r2SCAN+D3(BJ) gives Bi2Sb2S3Se3 (#160) a cell volume per atom of 26.6 Å3/atom.
GGA-PBEsol predicts that AlCdSiN3 (#4) (+3% biaxial strain in the (100) plane) has a cell volume per atom of 11.8 Å3/atom.